Simulation summary

When Au_Si in Si (charge +1, spin 1, about Cs symmetry, nucleus: Si with 4 Si at 2.35 to 2.36 Å, 5.94 Å from the atom with the most spin, mean of 2 alike) is calculated with DD-PBE0 on HSE06 geometries (remark: the ground state is unsure; the isotropic part lacks core polarization), the isotropic ²⁹Si hyperfine coupling a is -8.36 MHz and the axial ²⁹Si hyperfine coupling b (A∥ = a + 2b) is -2.32 MHz. We ran r2SCAN+rVV10//rev-vdW-DF2 on H loss from cyclic CH2CH2CH2CH2CH* to cyclic CH2CH2CH2CHCH* and adsorbed H on Si-terminated NiSi2(111) (remark: not checked against measurements) and found that its reaction energy (each species adsorbed separately) is 0.35 eV. When NiH(tmeda)Cl adsorbed on Ni(111) (tmeda: tetramethylethylenediamine) is calculated with optB88-vdW//rev-vdW-DF2 (remark: the same calculation in rev-vdW-DF2 missed its lab check; some starts fell apart, so it may be short-lived), the formation energy (against Ni(s), CH4(g), NH3(g), HCl(g) and H2(g)) is 2.37 eV. When hexagonal tantalum nitride TaN (P-6m2, hexagonal) (WC-type structure, in shear on (10-11) along [-12-10], other stresses relaxed) is calculated with r²SCAN, the distance between the Ta-N neighbours that the load stretches most (at 17.5% shear strain) is 2.533 Å and the distance between the Ta-N neighbours that the load stretches most (at 21% shear strain) is 2.656 Å. When SF6 adsorbed on bare Rh(111) (coverage 1.01 per nm², intact) is calculated with r2SCAN+rVV10 (remark: this method missed its lab check; at best metastable, as a reacted form is lower in r2SCAN+rVV10), the adsorption energy (negative if bound) is -0.32 eV. When the gas-phase dissociative electron attachment e⁻ + Ga(C5Me5)Me2 → Ga(C5Me5)Me⁻ (rearranged) + CH3 is calculated with B2GP-PLYP-D3(BJ)//ωB97X-D3(BJ) (remark: not checked against measurements), the thermochemical threshold energy at 0 K is 1.56 eV. When a pair of neutral La atoms in vacuum (lowest electronic state found, classical scattering by the repulsive part of the potential, by centre-of-mass energy) is calculated with scalar-relativistic ωB97M-V (remark: not checked against measurements), the momentum-transfer cross section (at 100 eV) is 6.46 Å², the momentum-transfer cross section (at 300 eV) is 4.00 Å², the momentum-transfer cross section (at 1000 eV) is 2.15 Å² and the momentum-transfer cross section (at 3000 eV) is 1.15 Å². When the polar dissociation of an isolated GeHCl molecule to GeCl⁺ and H⁻ by electron impact is calculated with r2SCAN-D4//ωB97X-D3(BJ) (remark: not checked against measurements), the thermochemical threshold energy at 0 K is 9.51 eV. When AlMe2Cl adsorbed on bare Al(111) (coverage 0.91 per nm², intact) is calculated with rev-vdW-DF2 (remark: the same calculation in r2SCAN+rVV10 missed its lab check; counts from the monomer, though the vapour can be largely dimers), the adsorption energy (negative if bound) is -0.92 eV. When La on Hf's site in monoclinic HfO2 (P21/c) (charge -1, no free-carrier scattering, 1e20 defects/cm³, averaged over directions) is calculated with HSE06 (partly with r2SCAN force constants) + T-matrix and Boltzmann transport (remark: the same calculation in r2SCAN missed its lab check on dopants that give free carriers; the defect's scattering is probably a little low; the host's anharmonic force constants fit less well than usual), the lattice thermal conductivity at 200 K is 16.1 W/(m K), the lattice thermal conductivity at 400 K is 8.36 W/(m K) and the lattice thermal conductivity at 600 K is 5.84 W/(m K). We ran LAK on r2SCAN geometries on an O atom (bonded to 1 In, 1 Ga and 2 Zn; 2.69 Å from the defect) at an O vacancy holding one H (charge -1; as H on metal; the missing O was bonded to 2 In and 1 Ga; nearest metals In at 1.6 Å, In at 2.0 Å, In at 2.9 Å, In at 3.5 Å and Ga at 3.5 Å) in a-InGaZnO4 at a low density of 5.24 g/cm³ (remark: such values missed their lab check; a learned potential made the glass; metals trap two of the electrons, and in HSE06 such forms are almost never as stable as charge +1) and found that its quadrupole coupling C_Q of ¹⁷O is -1.59 MHz. When the etch step (*O)2SiF2 + H2(g) → (*O)SiHF2 + *OH (H2 breaking the Si-O back bond) on SiO2(0001) (α-quartz, 9.7 geminal SiOH/nm²) (1.44 nm² cell) is calculated with r2SCAN+rVV10 (remark: charges from the smooth valence density), the Bader charge of the reacting O atom at the transition state is -1.52 e and the Bader charge of the reacting Si atom at the transition state is 3.23 e. We ran LDA on ferroelectric orthorhombic (Pca2_1) ZrO2 with 4.69% uncompensated oxygen vacancies (per O site) (stress-free, Zr32O61 cell, single domain, axis 1 the long one and 3 along the polarization as counted from fluorite) (remark: not checked against measurements) and found that its elastic constant C11 is 384 GPa, its elastic constant C22 is 362 GPa, its elastic constant C33 is 300 GPa, its elastic constant C23 is 117 GPa, its elastic constant C13 is 122 GPa and its elastic constant C12 is 166 GPa. We ran PBE0-D3(BJ)/SMD//B3LYP-D4 on Ge-Ge bond oxidation by aqueous peracetic acid (Ge cluster model GeF3-GeH3) (3 further explicit waters, etchant at 1 mol/L, multistep oxidation) (remark: this method missed its lab check; no saddle was found, so a constrained structure stands in for it) and found that its Gibbs energy of the third transition state relative to the separated reactants (Ge-O forms, 25 °C) is 28.0 kJ/mol. When a Ga atom (bonded to 4 O; 3.67 Å from the defect) at an O vacancy (charge +2; the missing O was bonded to 2 In and 2 Zn; nearest metals Zn at 2.4 Å, In at 2.4 Å, In at 2.4 Å, Zn at 2.9 Å and Zn at 3.4 Å) in amorphous oxide with a metal composition of In:Ga:Zn = 1:1:4 is calculated with LAK on r2SCAN geometries (remark: such values missed their lab check; a learned potential made the glass), the quadrupole coupling C_Q of ⁷¹Ga is 14.9 MHz. When the gas-phase reaction MoOF4 + SiF(OH)(OSiH3)2 → Mo(OSiF(OSiH3)2)(OH)F4 (second reactant: a molecular model of a silanol beside a fluoride; surface modeled: silica) is calculated with transition-state theory with Eckart tunneling on ωB97M-V//ωB97X-D3(BJ) (remark: not checked against measurements), the log10 of the rate constant in cm³ molecule⁻¹ s⁻¹ (100 °C, high-pressure limit) is -28.8, the log10 of the rate constant in cm³ molecule⁻¹ s⁻¹ (200 °C, high-pressure limit) is -26.4, the log10 of the rate constant in cm³ molecule⁻¹ s⁻¹ (300 °C, high-pressure limit) is -24.7 and the log10 of the rate constant in cm³ molecule⁻¹ s⁻¹ (400 °C, high-pressure limit) is -23.5.